Compound, Symmetry, Case, Functional, Result
hexagonal W2V3C5, "P-6m2, No. 187", -, r2SCAN+rVV10, mean density of states in a window of roughly ±0.2 eV centred on EF 0.674 states/eV per atom
tetragonal Ti2WCu, "P4/mmm, No. 123", -, PBEsol, mean density of states in a window of roughly ±0.2 eV centred on EF 0.961 states/eV per atom; ⟨vF⟩ 3.319 10⁵ m/s; VRH shear modulus G 59.59 GPa; Young's modulus E in the Hill approximation 159.5 GPa; elastic stiffness coefficient c11 242.6 GPa; elastic stiffness coefficient c12 154.3 GPa
trigonal LaAlGa2, "P-3m1, No. 164", -, LDA, mean density of states in a window of roughly ±0.2 eV centred on EF 0.539 states/eV per atom
orthorhombic ZrPt2, "Immm, No. 71", on the lattice of NbPt2, r2SCAN+SOC, mean density of states in a window of roughly ±0.2 eV centred on EF 0.473 states/eV per atom; ⟨vF⟩ 6.094 10⁵ m/s
tetragonal BaAu2GaGe, "I-4m2, No. 119", -0.75% biaxial strain in the (110) plane, mBEEF, mean density of states in a window of roughly ±0.2 eV centred on EF 0.423 states/eV per atom; total energy per atom referenced to zero strain 0.439 meV per atom; average in-plane stress (tensile positive) -0.469 GPa
rhombohedral Ti2RhN, "R-3m, No. 166", -, LDA, mean density of states in a window of roughly ±0.2 eV centred on EF 0.821 states/eV per atom; ⟨vF⟩ 2.936 10⁵ m/s
WC-type ZrSe, -, -, LAK, mean density of states in a window of roughly ±0.2 eV centred on EF 0.085 states/eV per atom
tetragonal TaZnGaMg, "I-4m2, No. 119", on the lattice of TaZnGaAl, PBEsol, "mean density of states in a window of roughly ±0.2 eV centred on EF 0.725 states/eV per atom; ⟨vF⟩ 3.588 10⁵ m/s; ħω_p (directional average) 4.434 eV; Drude ħω_p (ab-plane component) 4.087 eV; bare c-axis plasma frequency ωp,c 5.058 eV; directionally averaged resistivity–mean free path product 11.04 10⁻¹⁶ Ω m²"